Computed values

## amorphous indium gallium zinc oxide with an atomic ratio of In:Ga:Zn = 4:2:3, In atom (neighbours O at 2.05, 2.08, 2.11, 2.20 and 2.22 Å; H at 2.18 Å; nearest metal Ga at 3.23 Å; 2.18 Å from the defect) at interstitial H (charge 0; as H on metal; nearest metals In at 2.0 Å, In at 2.2 Å, Ga at 2.3 Å, In at 2.5 Å and In at 3.3 Å)
r²SCAN results
remark: a learned potential made the glass; this form is never the stable one in HSE06
atomic s spin population ρs in the PAW sphere: -0.006 electrons
p-projected spin density integrated over the atomic PAW sphere: -0.007 electrons
d-orbital spin population in the atom's PAW sphere: 0.002 electrons

## amorphous InGaZnO4 (cooled at 3 K/ps), O atom (neighbours Zn at 1.87 Å (which has 3 O), Ga at 1.94 Å (5 O), In at 2.16 Å (6 O), In at 2.56 Å (5 O); 2.57 Å from the defect) at an O vacancy (charge +1; the missing O was bonded to 2 In and 1 Zn; nearest metals Zn at 1.9 Å, In at 2.0 Å, In at 2.0 Å, Ga at 3.3 Å and Zn at 3.6 Å)
HSE06 on r2SCAN geometries results
remark: a learned potential made the glass; this form is never the stable one in HSE06
atomic s spin population ρs in the PAW sphere: 0.006 electrons
p-projected spin density integrated over the atomic PAW sphere: 0.043 electrons

## amorphous indium gallium zinc oxide with an atomic ratio of In:Ga:Zn = 2:3:1, In atom (neighbours O at 2.07, 2.09, 2.14, 2.15 and 2.46 Å; nearest metal In at 3.27 Å; 4.1 Å from the defect) at an O vacancy holding one H (charge 0; as H on metal; the missing O was bonded to 2 Ga and 1 Zn; nearest metals Zn at 2.1 Å, In at 2.1 Å, In at 2.5 Å, Ga at 3.2 Å and Ga at 3.6 Å)
HSE06 on r2SCAN geometries results
remark: a learned potential made the glass; this form is never the stable one in HSE06
atomic s spin population ρs in the PAW sphere: 0.003 electrons
p-projected spin density integrated over the atomic PAW sphere: 0.000 electrons
d-orbital spin population in the atom's PAW sphere: 0.000 electrons

## amorphous indium gallium zinc oxide with an atomic ratio of In:Ga:Zn = 1:4:1, In atom (neighbours O at 2.09, 2.12, 2.19, 2.21 and 2.21 Å; nearest metal Ga at 3.03 Å; 4.35 Å from the defect) at an O vacancy (charge +1; the missing O was bonded to 2 Ga and 1 Zn; nearest metals Ga at 1.8 Å, Ga at 1.9 Å, Zn at 2.2 Å, Zn at 3.6 Å and Zn at 3.7 Å)
HSE06 on r2SCAN geometries results
remark: a learned potential made the glass; this form is never the stable one in HSE06
atomic s spin population ρs in the PAW sphere: 0.003 electrons
p-projected spin density integrated over the atomic PAW sphere: 0.001 electrons
d-orbital spin population in the atom's PAW sphere: 0.000 electrons